Simulation summary

r2SCAN ΔSCF on r2SCAN+rVV10 geometries predicts that a C atom (bonded to 2 H, N and C; one of 4 alike) of intact adsorbed SiH2(NEt2)2 on Ru(0001) fully covered with fcc-site H (adsorbed at a surface density of 0.63 × 10¹⁴ per cm²) (remark: its lab check passed, but had no case like this; at best metastable, as a reacted form is lower) has a C 1s binding energy (referenced to the Fermi level, calibrated to one measured line) of 285.46 eV.
r2SCAN ΔSCF on r2SCAN+rVV10 geometries gives an Al atom (bonded to C and 2 Cl, and to 3 O of the surface) of intact adsorbed AlMeCl2 on bare, unpassivated (0001) surface of the α polymorph of Al₂O₃ (adsorbed at a surface density of 0.73 × 10¹⁴ per cm²) (remark: not checked against measurements) a core-level Al 2p3/2 binding-energy shift (relative to Al bonded to C and 2 Cl in gaseous AlMeCl2) of -1.20 eV, an initial-state part of the Al 2p3/2 shift (relative to Al bonded to C and 2 Cl in gaseous AlMeCl2) of 0.07 eV and a final-state (screening) part of the Al 2p3/2 shift (relative to Al bonded to C and 2 Cl in gaseous AlMeCl2) of -1.27 eV.
B3LYP-D4/C-PCM predicts that the second intermediate in the aqueous cleavage of the Zr-O bond of Zr(OH)2F-OZr(OH)3 (a cluster model of ZrO2) by H3PO4 (3 further explicit waters, etchant at 1 mol/L, a path on which the metal first binds the new group; at this point: with the bond whole and a new group other than water on the metal) has a length of the Zr–O bond to the leaving group of 2.206 Å.
DFT-PBEsol gives interstitial Zn in MgO (Fm-3m) (in the lowest form on its migration path) (remark: not checked against measurements) a defect relaxation volume for q = 0 of 30.7 Å^3.
r2SCAN+rVV10 predicts that an isolated Co adatom on Cu(100) whose top layer contains Pd at a fraction of 1/4 (remark: the added element's arrangement is assumed) has a distance to the closest Cu atom at the transition state for the easiest surface hop of 2.30 Å, a transition-state height above the clean surface's topmost atom, for the lowest-barrier hop of 1.82 Å, a Bader partial charge at the lowest-barrier hop's transition state of 0.25 e and a size of the adatom's Hirshfeld spin moment at the activated state of the easiest hop of 2.22 μB.
r2SCAN with a full core hole gives an O atom (of a hydroxyl; neighbours Ga at 1.92 Å (which has 5 O), Zn at 2.00 Å (4 O), In at 2.35 Å (6 O); H at 1.008 Å; 1.01 Å from the defect) at interstitial H (charge +1; as a hydroxyl; nearest metals Zn at 2.4 Å, Ga at 2.4 Å, Zn at 2.6 Å, In at 2.7 Å and Ga at 2.8 Å) in non-crystalline In–Ga–Zn oxide with [In]:[Ga]:[Zn] = 1:1:4 (remark: such values missed their lab check; a learned potential made the glass; includes a lasting rearrangement of the glass) an O K-edge XANES onset shift (same atom, with defect minus without) of 1.93 eV and an O K-edge NEXAFS centroid shift referenced to the same atom without the defect of 0.88 eV.
DD-r2SCAN predicts that the Co_In defect in bixbyite In₂O₃ (In site type: 6 × O at mean 2.18 Å, spin polarization 1 μB at q = +1 and 2 μB at q = 0, metastable minimum used for q = 0) (remark: a lower electronic state was found; the host also self-traps holes; such values missed their lab check) has a vertical transition energy for radiative hole capture, initial charge state 0 of 0.53 eV and a vertical excitation energy from the VBM to the defect level, initial charge state +1 of 2.51 eV.
LC-ωPBE-D3(BJ)/SMD//B3LYP-D4 predicts that the aqueous cleavage of the Sn-O bond of Sn(OH)F2-OSn(OH)3 (a cluster model of SnO2) by H3PO4 (3 further explicit waters, etchant at 1 mol/L, a path on which the metal first binds the new group) (remark: this method missed its lab check; rough, as its top isn't a saddle; the metal has fewer neighbors than in many solids, so may react far more easily than its film; the metal may hold too few waters; ωB97M-V's barriers on metals are below measured ones; forms with a further bridge, which can be much lower, were left out) has a Gibbs energy of activation at 25 °C taken as the largest increase from the reactants or any preceding minimum of 51.8 kJ mol⁻¹ and a log10(k_Eyring/s⁻¹) per bond at 25 °C with 1 mol/L etchant of 3.7.
harmonic transition-state theory on rev-vdW-DF2 predicts that the reaction Ir(hfac)(CO)2* + O* → Ir(CO)2* + CF3C(O)2CHC(CF3)O* on Ir(100) (hfac: hexafluoroacetylacetonate) (remark: this method missed its lab check on barriers; only an estimate, as no saddle converged) has a log10 of the forward rate constant in s⁻¹ at 200 °C, per site at unit coverages of -3.8, a log10 of the forward rate constant in s⁻¹ at 300 °C, per site at unit coverages of -0.9, a log10 of the forward rate constant in s⁻¹ at 400 °C, per site at unit coverages of 1.2 and a 300 °C reverse rate constant per site at unit coverages, log10(k/s⁻¹) of -1.5.
r2SCAN+rVV10 gives the etch step (*N)2(*NH)SiH + HF(g) → (*N)2SiHF···*NH2 (HF adding across the Si-N back bond (to *NH)) on β-Si₃N₄(0001) surface with 6.0 Si-H and 6.0 NH groups per nm² (1.50 nm² surface cell) (remark: not checked against measurements) an E_ads of the reactant (negative if bound) of -0.52 eV and an energy change on forming the product from the separated reactants of -0.01 eV.
LAK on r2SCAN geometries predicts that an O atom (bonded to 3 In and 1 Zn; 1.73 Å from the defect) at interstitial H (charge -1; as a hydroxyl; nearest metals In at 2.5 Å, In at 2.5 Å, Zn at 2.5 Å, In at 2.6 Å and In at 2.7 Å) in non-crystalline In–Ga–Zn oxide with [In]:[Ga]:[Zn] = 5:1:3 (remark: such values missed their lab check; a learned potential made the glass; it may ionize in a larger cell; metals trap two of the electrons, and in HSE06 such forms are almost never as stable as charge +1; includes a lasting rearrangement of the glass) has a C_Q (e²qQ/h) of ¹⁷O of 3.05 MHz.
RPBE-D3//r2SCAN+rVV10 predicts that MoF₆/monolayer WS₂, freestanding (adsorbed without dissociation, 0.72/nm²) (remark: not checked against measurements; the gap nearly closes, so it's sensitive to the cell and method) has an adsorption energy (negative if bound) of -0.39 eV.
rev-vdW-DF2 on r2SCAN+rVV10 geometries predicts that the reaction Zr-O + NH3 → Zr-NH2 + H-O of one molecule with one Zr-O bond in ZrSiO₄ (amorphous) (3 typical bonds, averaged) (remark: barely checked against measurements; a learned potential made the glass; probably about 0.2 eV too low, to judge by coupled cluster on molecules; the search is unsure in glasses with a metal; at some sites the attacked bond doesn't fully break; at some sites it includes a lasting rearrangement of the glass) has a saddle-point energy (isolated molecule + pristine glass taken as zero) of 2.12 eV.
rev-vdW-DF2 gives the band of the antisymmetric Si-B stretch of BH2 bonded to two Si (mixed with the motion of the slab's own bonds; one mode per cell) at the reacting site after the step B2H6(g) → BH3* + BH3(g) (at the two atoms of one dimer (bare Si and bare Si)) on otherwise H-covered Si0.25Ge0.75(001)-2×1 (2.5 nm² cell) (remark: not checked against measurements; the product may have lower forms) an IR intensity per cell with the field normal to the surface of 0.0 km/mol.
DFT (r2SCAN) predicts that the Si_Mo + O_i defect complex in Mo (#229) (pair at 2.76 Å in a cell of 108 lattice sites, no bridging host atoms, 5 Mo in the first shell of O) (remark: not checked against measurements; the interaction reaches far, so further shells and periodic images may matter) has an E_bind (> 0 attractive, < 0 repulsive) of 0.179 eV.
harmonic transition-state theory on optB88-vdW//rev-vdW-DF2 predicts that the elementary step SiHCl₃(ads) → SiHCl₂(ads) + Cl(ads) on Ni-terminated δ-Ni₂Si(100) (cell axes b < a < c) at Ni precoverage of 22.9 nm⁻² (surface cell area 1.05 nm²) (remark: the same calculation in rev-vdW-DF2 missed its lab check on clean surfaces' barriers; an adsorbed state may be short-lived; it may split as it lands; the saddle is mainly another motion than the bond's breaking) has a log10(k_1/s⁻¹), forward step, T = 200 °C of 10.1, a log10(k_1/s⁻¹), forward step, T = 300 °C of 10.5 and a log10(k_1/s⁻¹), forward step, T = 400 °C of 10.8.
r2SCAN + harmonic transition-state theory predicts that an O vacancy near the interface of amorphous Al2O3 on ZnO(11-20) (2.3 Å into the ZnO from interface 1, total charge 0, reaction: the O vacancy + H2 → 2 H on its cations) (remark: one path at one site in one model; more than one step, with one saddle converged; only H's modes are counted; no tunnelling; not checked against measurements) has a forward H/D kinetic isotope effect at 125 °C of 3.5, a forward H/D kinetic isotope effect at 400 °C of 2.4, a reverse H/D kinetic isotope effect at 125 °C of 1.8 and a reverse H/D kinetic isotope effect at 400 °C of 1.6.
LAK on r2SCAN geometries gives an O atom (bonded to 1 In and 2 Ga; 2.87 Å from the defect) at an O vacancy (charge +2; the missing O was bonded to 3 Ga; nearest metals Ga at 2.4 Å, Ga at 2.8 Å, Ga at 2.9 Å, Ga at 3.2 Å and Ga at 3.3 Å) in amorphous In-Ga-Zn oxide (In:Ga:Zn = 1:4:1) (remark: such values missed their lab check; a learned potential made the glass; includes a lasting rearrangement of the glass) a C_Q (e²qQ/h) of ¹⁷O of 4.69 MHz.
hybrid DFT (HSE06) predicts that F on N's site with added H near the interface of Si3N4 on the polar faces of GaN (in the GaN, 1.2 Å away from interface 1 with Si₃N₄, gallium face (0001)) (remark: one site in one model; its depth differs with its charge; this method missed its lab check) has an ε(+3/+1) − E_VBM, GaN of 2.10 eV.
hybrid DFT (HSE06) gives the Moᵢ defect in wurtzite GaN (charge +3, spin 3/2, about Cs symmetry, nucleus: Ga with 4 N at 1.81 to 2.07 Å and 1 Mo at 2.44 Å, 2.44 Å from the atom with the most spin, mean of 2 alike) (remark: the isotropic part lacks core polarization) an A_iso(⁶⁹Ga) of -32.7 MHz and a dipolar hyperfine coupling T(⁶⁹Ga) (A∥ = A_iso + 2T) of 2.67 MHz.
DFT (r2SCAN) gives an extra Rh atom in amorphous Ge2As3Se5 (charge +2, mean over cells' lowest sites) (remark: a learned potential made the glass; the guest binds to a flaw of the glass in some cells; charge or spin leaves the guest in some cells; an electronic state is unsure) a net Bader charge of Rh of 0.07 e and a total spin magnetic moment of 1 μB.
G0W0@ωB97X-D3(BJ)//ωB97X-D3(BJ) predicts that gaseous CrOCl4 (name: tetrachlorooxochromium) (remark: not checked against measurements; spin-contaminated) has a vertical ionization energy from occupied level 1 (counted from the HOMO, degenerate levels as one) of 10.9 eV, a vertical ionization energy from occupied level 2 (counted from the HOMO, degenerate levels as one) of 11.0 eV, a vertical ionization energy from occupied level 3 (counted from the HOMO, degenerate levels as one) of 11.2 eV, a vertical ionization energy from occupied level 4 (counted from the HOMO, degenerate levels as one) of 11.5 eV, a vertical ionization energy from occupied level 5 (counted from the HOMO, degenerate levels as one) of 11.6 eV and a vertical ionization energy from occupied level 6 (counted from the HOMO, degenerate levels as one) of 12.1 eV.
r2SCAN + one-dimensional multiphonon theory with HSE06 coupling predicts that Mg on Si's site next to Mg on Si's site in 4H-SiC (P63mc) (on the quasi-cubic site of Si and the quasi-cubic site of Si, net spin 2 μB at charge -2 and 1 μB at charge -3) (remark: the spin is unsure; the pair isn't bound at some charges; from an extrapolated curve; other routes probably dominate; such values missed their lab check badly, and real capture can be far faster) has a direct multiphonon-emission cross section for valence-band hole capture at 300 K, q = -3 of 2.4e-19 cm².
hybrid DFT (HSE06) gives B on Al's site next to Li on Al's site in wurtzite AlN (P63mc) (charge 0, spin 1, about C1 symmetry, nucleus: Li with 4 N at 1.89 to 2.33 Å, part of the defect, 2.33 Å from the atom with the most spin) an A(⁷Li) principal value (smallest in magnitude) of -5.11 MHz, a ⁷Li A-tensor eigenvalue with the second-largest absolute value of -5.27 MHz and a largest-magnitude principal component of the ⁷Li HFC tensor of -9.44 MHz.
r2SCAN+rVV10 gives a single Ta adatom on monolayer h-BN under 3% of biaxial tension a closest B separation at the energetically most favourable adsorption site of 2.22 Å, a vertical distance above the outermost atom of the clean surface, at the minimum-energy site of 1.90 Å, a Bader charge in the ground-state adsorption site of 0.55 e and an unsigned Hirshfeld spin moment of the adatom in its ground-state adsorption site of 2.51 μB.
transition-state theory on HSE06-D3(BJ)//r2SCAN+rVV10 with a CCSD(T) cluster correction gives the etch step (*Ge)2(*GeH)Ge• + HCl(g) → (*Ge)2(*GeH)GeCl + H(g) (the dangling bond taking Cl from HCl) on (100) germanium with a 2×1 dimer reconstruction and every dimer atom singly H-terminated (1.28 nm² surface cell) (remark: this method missed its lab check on barriers; semilocal DFT tends to lower or remove radicals' barriers) a log₁₀[r(1 Torr, 25 °C)/s⁻¹] for reaction from the gas phase (r per free site) of -12.3, a log₁₀[r(1 Torr, 250 °C)/s⁻¹] for reaction from the gas phase (r per free site) of -5.2, a log₁₀[r(1 Torr, 600 °C)/s⁻¹] for reaction from the gas phase (r per free site) of -1.1, a log10 k (k in s⁻¹, reaction from the adsorbed state, 25 °C) of -6.4 and a log10 k (k in s⁻¹, reaction from the adsorbed state, 250 °C) of 2.0.
HISS gives V_O+H+F near the interface of amorphous HfO₂ on amorphous InGaZnO₄ (depth in a-HfO₂ = 0.0 Å, relative to interface 1) (remark: one site in one model; one charge is only metastable; the same calculation in HSE06 missed its lab check) a (+2/0) charge transition level above the VBM of amorphous InGaZnO₄ of 4.68 eV.
HSE06 at r2SCAN's lattice gives Al on C's site next to N on C's site in C (Fd-3m) (charge -2, Cs symmetry, local vibrational mode: the only one) a harmonic wavenumber for a supercell of 96 lattice sites with single-k-point sampling of 1553 cm-1.
DFT (r2SCAN) gives the Ge_Zn defect in cubic ZnTe (neutral charge state) a Ge–Te interatomic distance (4 closest Te neighbours) of 2.86 Å and a spring constant along the Ge–Te axis for each of the 4 nearest Te atoms of 3.5 eV/Å².
rev-vdW-DF2 on r2SCAN+rVV10 geometries gives one triplet O2 molecule in amorphous Nb2O5 (at one cell's bottleneck, centred 1.9 Å from the nearest atom of the undisturbed glass, closest contact O to O 2.32 Å) (remark: not checked against measurements; a learned potential made the glass; the search can miss sites where the gas takes an electron or reacts; what the saddle joins is unconfirmed; the top is approximate, as no saddle converged) a gas permeation barrier, taken as the maximum insertion energy along the easiest path through the glass with respect to the free gas of 2.09 eV and an overall diffusion barrier along the optimal minimum-energy path (MEP) through the glass, referenced to the lowest-energy site of 2.05 eV.
DFT (r2SCAN) predicts that an H atom (neighbours Zn at 1.62 Å (which has 3 O), Zn at 1.73 Å (3 O); nearest O at 2.55 and 2.76 Å) at an O vacancy holding one H (charge 0; as H on metal; the missing O was bonded to 4 Zn; nearest metals Zn at 1.8 Å, Zn at 1.9 Å, Zn at 2.1 Å, Zn at 2.4 Å and Zn at 3.6 Å) in amorphous Ga-Zn oxide (Ga:Zn = 1:5) (remark: not checked against measurements; a learned potential made the glass; this form is never the stable one in HSE06) has a ¹H isotropic hyperfine parameter a of 3.5 MHz, a smallest-magnitude eigenvalue of the ¹H hyperfine matrix of 2.3 MHz, a principal ¹H hyperfine coupling constant of intermediate magnitude of 3.0 MHz and a largest-magnitude principal value of the ¹H hyperfine tensor of 5.3 MHz.
r2SCAN+rVV10 + spin-orbit coupling predicts that Si_ad on free-standing ML WSi₂N₄ (remark: such values missed their lab check) has an ε(+/0) − E_v of 0.10 eV, an E_c − ε(+/0) of 2.12 eV, a defect level ε(+1/0) with respect to the vacuum level of -5.11 eV, an ε(0/-) − E_v of 1.86 eV, an E_c − ε(0/-) of 0.37 eV and a defect level ε(0/-1) with respect to the vacuum level of -3.36 eV.